Calculated properties

When beryllium (P63/mmc) is calculated with vdW-DF3-opt2, the bulk elastic modulus is 123 GPa. Experiment gives it a bulk modulus of 115 GPa (polycrystal, grade I-701-H).